## wurtzite GaN (No. 186), substitutional manganese impurity at the gallium site complexed with a substitutional arsenic impurity at the nitrogen site, charge +1, spin 3/2, about Cs symmetry, nucleus: Ga with 4 N at 1.91 to 1.97 Å, 2.84 Å from the atom with the most spin, mean of 2 alike
PBEsol on HSE06 geometries results
nuclear quadrupole coupling constant (NQCC) of gallium-69: -14.8 MHz
Voronoi spin population of the atom: 0.008 electrons